DFT results

Compound, Symmetry, Theory, Remark, Result
tetragonal Nb8V, I4/mmm, SevenNet-0 (machine-learned potential), -, C44 9.16 GPa; ν_VRH 0.465; longitudinal sound speed in the polycrystalline material 4.836 km/s; transverse sound velocity v_t of the polycrystalline aggregate 1.237 km/s; Debye temperature from elastic constants 160.9 K
tetragonal Ti3Ru2Au, P4/mmm, PET-OMAD-S (machine-learned potential), -, C44 69.93 GPa; ν_VRH 0.331; longitudinal sound speed in the polycrystalline material 5.177 km/s; transverse sound velocity v_t of the polycrystalline aggregate 2.603 km/s; Debye temperature from elastic constants 352.4 K
tetragonal BaCuInSi2, I-4m2, PET-OMat-S (machine-learned potential), -, C44 19.15 GPa; ν_VRH 0.348; longitudinal sound speed in the polycrystalline material 4.007 km/s; transverse sound velocity v_t of the polycrystalline aggregate 1.935 km/s; Debye temperature from elastic constants 230.9 K
tetragonal Li2GaBS4, I-4, PET-OMat-S (machine-learned potential), -, C44 41.66 GPa; ν_VRH 0.278; longitudinal sound speed in the polycrystalline material 5.875 km/s; transverse sound velocity v_t of the polycrystalline aggregate 3.258 km/s; Debye temperature from elastic constants 414.5 K
tetragonal Ga3BP4, P-4m2, PET-OMAD-S (machine-learned potential), -, C44 70.87 GPa; ν_VRH 0.255; Vickers hardness predicted by an empirical model 8.603 GPa; longitudinal sound speed in the polycrystalline material 6.542 km/s; transverse sound velocity v_t of the polycrystalline aggregate 3.754 km/s; Debye temperature from elastic constants 476.8 K
Ta2Ti2C3, R3m, PET-MAD-S 1.6 (machine-learned potential), doubtful: the cell is unstable against strain in DFT, C44 70.04 GPa; ν_VRH 0.286; longitudinal sound speed in the polycrystalline material 5.969 km/s; transverse sound velocity v_t of the polycrystalline aggregate 3.269 km/s; Debye temperature from elastic constants 474.9 K
trigonal BaWF6, P312, PBEsol, -, C44 19.31 GPa; ν_VRH 0.366; longitudinal sound speed in the polycrystalline material 2.630 km/s; transverse sound velocity v_t of the polycrystalline aggregate 1.210 km/s; Debye temperature from elastic constants 151.3 K
trigonal WNbMo4, P-3m1, HSE06, -, C44 157.0 GPa; ν_VRH 0.297; longitudinal sound speed in the polycrystalline material 6.232 km/s; transverse sound velocity v_t of the polycrystalline aggregate 3.350 km/s; Debye temperature from elastic constants 443.5 K
hexagonal Rh3Cd, P63/mmc, PBEsol, -, C44 46.63 GPa; ν_VRH 0.358; longitudinal sound speed in the polycrystalline material 5.062 km/s; transverse sound velocity v_t of the polycrystalline aggregate 2.379 km/s; Debye temperature from elastic constants 325.4 K
trigonal Rb3ClBr2, P-3m1, MACE-MPA-0 (machine-learned potential), -, C44 9.37 GPa; ν_VRH 0.273; longitudinal sound speed in the polycrystalline material 2.640 km/s; transverse sound velocity v_t of the polycrystalline aggregate 1.474 km/s; Debye temperature from elastic constants 142.0 K
tetragonal TiNbPt6, P4/mmm, PET-MAD-S 1.6 (machine-learned potential), -, C44 118.2 GPa; ν_VRH 0.262; longitudinal sound speed in the polycrystalline material 4.497 km/s; transverse sound velocity v_t of the polycrystalline aggregate 2.554 km/s; Debye temperature from elastic constants 339.9 K
tetragonal MgZnSi2Sb4, I-4, PET-MAD-S 1.6 (machine-learned potential), -, C44 33.73 GPa; ν_VRH 0.276; longitudinal sound speed in the polycrystalline material 4.326 km/s; transverse sound velocity v_t of the polycrystalline aggregate 2.406 km/s; Debye temperature from elastic constants 260.3 K
rhombohedral PbSn4S5, R-3m, MACE-MPA-0 (machine-learned potential), -, C44 34.48 GPa; ν_VRH 0.327; longitudinal sound speed in the polycrystalline material 3.919 km/s; transverse sound velocity v_t of the polycrystalline aggregate 1.989 km/s; Debye temperature from elastic constants 225.4 K
hexagonal BaCuAs, P-6m2, PET-OMat-S (machine-learned potential), -, C44 24.33 GPa; ν_VRH 0.250; longitudinal sound speed in the polycrystalline material 3.915 km/s; transverse sound velocity v_t of the polycrystalline aggregate 2.260 km/s; Debye temperature from elastic constants 253.4 K
tetragonal HgSnAs2, I-42d, r²SCAN, -, C44 35.18 GPa; ν_VRH 0.299; longitudinal sound speed in the polycrystalline material 3.613 km/s; transverse sound velocity v_t of the polycrystalline aggregate 1.934 km/s; Debye temperature from elastic constants 210.5 K
tetragonal In4AlSb5, I-4m2, MACE-MPA-0+D3(BJ) (machine-learned potential), -, C44 27.20 GPa; ν_VRH 0.327; Vickers hardness predicted by an empirical model 2.787 GPa; longitudinal sound speed in the polycrystalline material 3.632 km/s; transverse sound velocity v_t of the polycrystalline aggregate 1.842 km/s; Debye temperature from elastic constants 190.8 K
tetragonal Mn3Pt2, P4/mmm, r²SCAN, not the ground state; doubtful, C44 112.0 GPa; ν_VRH 0.303; longitudinal sound speed in the polycrystalline material 4.393 km/s; transverse sound velocity v_t of the polycrystalline aggregate 2.337 km/s; Debye temperature from elastic constants 314.7 K
cubic Li2PdAl, F-43m, PBEsol, -, C44 54.31 GPa; ν_VRH 0.304; longitudinal sound speed in the polycrystalline material 5.195 km/s; transverse sound velocity v_t of the polycrystalline aggregate 2.754 km/s; Debye temperature from elastic constants 382.6 K
LiNaGa2S4, I-4, PBE0, -, C44 29.24 GPa; maximum zone-centre vibrational frequency of the computational cell 367.0 cm⁻¹; ν_VRH 0.321; longitudinal sound speed in the polycrystalline material 4.885 km/s; transverse sound velocity v_t of the polycrystalline aggregate 2.508 km/s; Debye temperature from elastic constants 299.6 K
chalcopyrite BeSiAs2, -, PET-OMAD-S (machine-learned potential), -, C44 66.44 GPa; ν_VRH 0.224; longitudinal sound speed in the polycrystalline material 5.930 km/s; transverse sound velocity v_t of the polycrystalline aggregate 3.538 km/s; Debye temperature from elastic constants 438.4 K
tetragonal Al5P4Sb, I-4m2, PET-OMAD-S (machine-learned potential), -, C44 48.74 GPa; ν_VRH 0.291; Vickers hardness predicted by an empirical model 5.510 GPa; longitudinal sound speed in the polycrystalline material 6.558 km/s; transverse sound velocity v_t of the polycrystalline aggregate 3.561 km/s; Debye temperature from elastic constants 422.4 K
cubic NbNiCo4, F-43m, PBEsol, -, C44 99.05 GPa; largest on-site spin moment 0.997 Bohr magnetons; ν_VRH 0.313; longitudinal sound speed in the polycrystalline material 6.158 km/s; transverse sound velocity v_t of the polycrystalline aggregate 3.212 km/s; Debye temperature from elastic constants 474.4 K
trigonal ZnHgS2, P3m1, SevenNet-l3i5+D3(BJ) (machine-learned potential), -, C44 14.54 GPa; ν_VRH 0.375; longitudinal sound speed in the polycrystalline material 3.789 km/s; transverse sound velocity v_t of the polycrystalline aggregate 1.696 km/s; Debye temperature from elastic constants 201.3 K
rhombohedral KLu2FeO6, R-3, r²SCAN, -, C44 38.80 GPa; largest on-site spin moment 2.423 Bohr magnetons; ν_VRH 0.263; longitudinal sound speed in the polycrystalline material 4.786 km/s; transverse sound velocity v_t of the polycrystalline aggregate 2.715 km/s; Debye temperature from elastic constants 376.0 K
rhombohedral Sr2Co3Ge, R-3m, MACE-MPA-0 (machine-learned potential), -, C44 23.62 GPa; ν_VRH 0.328; longitudinal sound speed in the polycrystalline material 4.137 km/s; transverse sound velocity v_t of the polycrystalline aggregate 2.093 km/s; Debye temperature from elastic constants 266.4 K
rhombohedral MgLu2SiO6, R-3, PBEsol, -, C44 59.01 GPa; maximum zone-centre vibrational frequency of the computational cell 758.3 cm⁻¹; ν_VRH 0.291; longitudinal sound speed in the polycrystalline material 5.575 km/s; transverse sound velocity v_t of the polycrystalline aggregate 3.028 km/s; Debye temperature from elastic constants 465.5 K
CdLaYAl, F-43m, PBEsol, -, C44 48.71 GPa; ν_VRH 0.280; longitudinal sound speed in the polycrystalline material 4.116 km/s; transverse sound velocity v_t of the polycrystalline aggregate 2.275 km/s; Debye temperature from elastic constants 254.7 K
tetragonal BaZn2GaSn, I4mm, SevenNet-0 (machine-learned potential), doubtful: it relaxed to a cell whose proportions differ from the given one's by over 8%, C44 8.38 GPa; ν_VRH 0.389; longitudinal sound speed in the polycrystalline material 2.814 km/s; transverse sound velocity v_t of the polycrystalline aggregate 1.202 km/s; Debye temperature from elastic constants 139.3 K
trigonal ZrNbVN3, P-3m1, SevenNet-l3i5 (machine-learned potential), -, C44 92.76 GPa; ν_VRH 0.300; longitudinal sound speed in the polycrystalline material 7.587 km/s; transverse sound velocity v_t of the polycrystalline aggregate 4.057 km/s; Debye temperature from elastic constants 615.8 K
rhombohedral Ru3Mo3Al2, R32, PET-OMAD-S (machine-learned potential), -, C44 112.6 GPa; ν_VRH 0.318; longitudinal sound speed in the polycrystalline material 6.220 km/s; transverse sound velocity v_t of the polycrystalline aggregate 3.212 km/s; Debye temperature from elastic constants 441.0 K
tetragonal HfScCu, P4/nmm, MACE-MPA-0 (machine-learned potential), -, C44 55.51 GPa; ν_VRH 0.252; longitudinal sound speed in the polycrystalline material 4.035 km/s; transverse sound velocity v_t of the polycrystalline aggregate 2.322 km/s; Debye temperature from elastic constants 285.5 K
tetragonal FeCd3Se4, P-42m, r²SCAN, -, C44 23.84 GPa; largest on-site spin moment 3.462 Bohr magnetons; ν_VRH 0.365; longitudinal sound speed in the polycrystalline material 3.733 km/s; transverse sound velocity v_t of the polycrystalline aggregate 1.720 km/s; Debye temperature from elastic constants 191.7 K